tetragonal La$_{2}$Rh$_{3}$PdAs$_{4}$ in P$\bar{4}$m2 | r2SCAN meta-GGA | resistivity times mean free path along worst axis: 36.0 ×10⁻¹⁶ Ω m² | spin polarisation of current: 9 %
orthorhombic HfWGa in Pmmn | r2SCAN meta-GGA | colour CIELAB (L*): 75 | colour CIELAB (a*): 1 | colour CIELAB (b*): -3 | colour CIELAB (C*): 3
orthorhombic BaSr$_{2}$Al$_{2}$Sn$_{2}$ in Immm | r2SCAN meta-GGA | states at Fermi level with spin-orbit coupling: 0.30 per eV per atom
monoclinic RbPb$_{2}$NpI$_{8}$ in P2/m, recoil-free γ-ray resonance absorption by neptunium-237 | r2SCAN meta-GGA | isomer shift against NpAl2 (Np): 29 mm/s
face-centered cubic Zr | r2SCAN meta-GGA | states at the Fermi level: 1.43 per eV per atom
trigonal BaVAsO$_{6}$ in P312 | r2SCAN shifted to the HSE06 gap | refractive index at long wavelengths: 2.08 | electronic permittivity: 4.35 | refractive index at 589 nm: 2.18 | birefringence at long wavelengths: 0.115 | birefringence at 589 nm: 0.138 | Abbe number: 15
orthorhombic Ba$_{2}$SrCaSb$_{2}$O in Immm, recoil-free γ-ray resonance absorption by antimony-121 | r2SCAN+rVV10 | isomer shift against InSb (Sb): 1.51 mm/s | quadrupole coupling (Sb): 1.82 mm/s | field gradient Vzz (Sb): -4.16 ×10²¹ V/m² | field gradient's asymmetry (Sb): 0.55
orthorhombic MnTa$_{2}$S$_{5}$ in Cmcm | r2SCAN+rVV10 | mean Bader charge (Mn): 0.87 e | mean Bader charge (Ta): 1.99 e | mean Bader charge (S): -0.97 e
CuNb13O33 in C2/m | r2SCAN meta-GGA | hydrostatic bulk modulus: 179 GPa
orthorhombic BiSbS$_{3}$ in Pnma, recoil-free γ-ray resonance absorption by antimony-121 | r2SCAN+rVV10 | isomer shift against InSb (Sb): -6.82 mm/s | quadrupole coupling (Sb): 7.36 mm/s | field gradient Vzz (Sb): -16.8 ×10²¹ V/m² | field gradient's asymmetry (Sb): 0.12
LaNb4S8 in C2/m | r2SCAN meta-GGA | electrons per atom (filled shells, La 5d): 1.6 | electrons per atom (filled shells, La 4f): 0.2 | band centre from the Fermi level (filled shells, La 4f): -2.43 eV | electrons per atom (filled shells, Nb 4d): 4.0 | electrons per atom (filled shells, S 3p): 4.5 | band centre from the Fermi level (filled shells, S 3p): -3.57 eV
monoclinic BaAgScTe$_{3}$ in P2$_{1}$/m | r2SCAN+rVV10 | electron density of states mass: 0.77 m_e | effective density of conduction states at 300 K: 1.7e+19 per cm³ | distance to the next conduction band: 0.25 eV | hole mass: 0.43 m_e | hole density of states mass: 0.53 m_e | effective density of valence states at 300 K: 9.8e+18 per cm³
CeTbAgS4 in Imma | r2SCAN+rVV10 shifted to the HSE06 gap | refractive index at 589 nm (along a): 3.09 | refractive index at 589 nm (along b): 3.14 | refractive index at 589 nm (along c): 3.18
tetragonal TiPd$_{3}$Pt$_{4}$ in I4/mmm | r2SCAN meta-GGA | permittivity at 633 nm (ε1): -15 | permittivity at 633 nm (ε2): 31
monoclinic RbAgRu$_{2}$O$_{8}$ in C2/m | r2SCAN meta-GGA | net magnetic moment: 0.2 μB per atom
monoclinic RaPu(PO$_{4}$)$_{2}$ in C2/c | r2SCAN+U | other spins edge below the valence band top: 0.09 eV | other spins edge above the conduction band bottom: 0.98 eV